At the r²SCAN level, triclinic Mo₆V₃In₂S₁₈ (space group P1̄) shows a crystallographic density Dx of 4.04 g cm⁻³, a decomposition energy (negative if stable) of 87 meV per atom, a cohesive energy of 4.58 eV atom⁻¹ and a N(EF) of 0.16 per eV per atom.

At the r2SCAN+U level, rhombohedral WCo₂Na₂O₆ (space group R3m) shows a formation energy from the elements of -1.83 eV atom⁻¹.

According to r2SCAN+U, by a search for non-collinear orders, Cu3MgGeTc3O12 (space group R3) has a net moment μ_net with unconstrained spin directions of 1.14 μB per formula unit.

According to r²SCAN, monoclinic calcium monoaluminate (CaAl₂O₄) (space group P2₁/c) has an ε∞ (r2SCAN) of 2.82.

At the r²SCAN level, orthorhombic Mn₂Mg₃N₄ (space group Pnma) shows a net spin moment of 0.00 μB/atom.

At the r2SCAN+U+rVV10 level, monoclinic FeSeF₇ (space group P2₁) shows a calculated smallest valence-to-conduction band separation at the same k-point of 3.52 eV.

At the diffusion Monte Carlo on cohesion (with LDA's fixed nodes) level, monoclinic AlAsF₈ (space group C2/m) shows a DMC cohesive energy of 4.23 eV atom⁻¹.

At the r²SCAN level, ZnCo3S8 (space group P63/mmc) shows a modulus of elasticity in shear of 41 GPa and a modulus of elasticity of 108 GPa.

According to r2SCAN+rVV10, monoclinic In₄As₂Se₃ (space group C2) has a net spin moment of 0.00 μB/atom.

According to r2SCAN+rVV10, monoclinic V₂SiSe₅ (space group P2₁/m) has a formation energy from the elements of -0.81 eV atom⁻¹.

At the r²SCAN level, monoclinic Ag₂OF (space group C2/m) shows a cell volume per atom of 14.0 Å³ per atom.

At the r2SCAN+U level, orthorhombic TiCuO₂ (space group Cmcm) shows a formation energy from the elements of -2.34 eV atom⁻¹.

At the HSE06 level, tetragonal Zr₅Hf₉Ge₂O₃₂ (space group P4̄2m) shows a net spin moment of 0.00 μB/atom.

At the r²SCAN level, tetragonal CuRuFeMnTi₂ (space group P4/nmm) (remark: the magnetic order is undecided) shows a net spin moment of 0.05 μB/atom.

At the r²SCAN level, LaTa5N4 (space group P63/mmc) shows a formation energy from the elements of -1.06 eV atom⁻¹.

According to r²SCAN, rhombohedral Bi₂Ag₃Rb₃ (space group R3̄m) has a cell volume per atom of 35.2 Å³ per atom.